Formula  Space group  System  Method  Calculated band gap [eV]
Rb2NaHgF6  I4/m  (100) surface, 9.2 Å film  r²SCAN+SOC  0.0